DFT results

LAK on r2SCAN geometries predicts that an O atom (bonded to 1 In and 2 Ga; 3.47 Å from the defect) at interstitial H (charge +1; as a hydroxyl; nearest metals Ga at 2.5 Å, Ga at 2.6 Å, In at 2.7 Å, In at 3.0 Å and In at 3.0 Å) in indium gallium oxide (amorphous, 1 In per 1 Ga) (remark: such values missed their lab check; a learned potential made the glass) has a ¹⁷O QCC (C_Q) of 6.15 MHz.